First-principles data

The (110) surface of CaMgLa2 (space group P4/mmm) (8.5 Å film) was studied in HSE06, where its average DOS within approximately ±0.2 eV of the Fermi level equals 0.628 states/eV per atom.
Ir3Se2Te4 (space group C2/m) was studied in r²SCAN-L, where its average DOS within approximately ±0.2 eV of the Fermi level equals 0.193 states/eV per atom.
The (100) surface of SrIrGe3 (space group I4mm) (11.1 Å film) was studied in HSE06, where its average DOS within approximately ±0.2 eV of the Fermi level equals 0.329 states/eV per atom.
Within HSE12s, the (101) surface of CoPd4Al5 (space group P4/mmm) (5.8 Å film) is found to have an average DOS within approximately ±0.2 eV of the Fermi level of 0.304 states/eV per atom, a spin polarization ratio near the Fermi energy of -3.27 % and a largest atomic spin magnetic moment of 1.708 Bohr magnetons.
Within r2SCAN, the (100) surface of MgLaIrGe2 (space group I-4m2) (8.3 Å film) is found to have an average DOS within approximately ±0.2 eV of the Fermi level of 0.587 states/eV per atom.
The (10-10) surface of Sc3Pd2Cu (space group P-3m1) (8.0 Å film) was studied in HSE06, where its average DOS within approximately ±0.2 eV of the Fermi level equals 0.620 states/eV per atom.
The (110) surface of Ca4ZnAl (space group P4/mmm) (7.8 Å film) was studied in WC (remark: doubtful), where its average DOS within approximately ±0.2 eV of the Fermi level equals 0.829 states/eV per atom.
The (110) surface of ordered Ta0.5Nb0.5W (space group P4/mmm) (4.5 Å film) was studied in HSE06 (remark: doubtful), where its average DOS within approximately ±0.2 eV of the Fermi level equals 0.967 states/eV per atom.
Within PBEsol, a (0001) thin film of cobalt metal (Co) (about 15 Å thick, with Ni for the outermost Co) is found to have an average DOS within approximately ±0.2 eV of the Fermi level of 0.971 states/eV per atom, a spin polarization ratio near the Fermi energy of -67.92 % and a largest atomic spin magnetic moment of 1.826 Bohr magnetons.
Within r2SCAN, the (100) surface of Ti2Ga5 (space group P4/mbm) (4.5 Å film) is found to have an average DOS within approximately ±0.2 eV of the Fermi level of 1.146 states/eV per atom.
A (110) thin film of SnAu (about 15 Å thick, with In for the outermost Sn) was studied in PBEsol, where its average DOS within approximately ±0.2 eV of the Fermi level equals 0.412 states/eV per atom.
The (11-20) surface of Co2Sb3 (space group R-3c) (9.6 Å film) was studied in r2SCAN, where its average DOS within approximately ±0.2 eV of the Fermi level equals 0.620 states/eV per atom.